First-principles data

Cl substituting for Al at the Σ9 (221)[1-10] symmetric tilt grain boundary in CsCl-type RuAl, 3.75 solute atoms per nm²
functional: r2SCAN
nearest-neighbour Cl–Ru spacing (minimum): 2.35 Å
nearest-neighbour Cl–Al spacing (minimum): 2.94 Å
Bader charge qB of the Cl impurity: -0.50 e
normal expansion relative to the clean grain boundary: 0.19 Å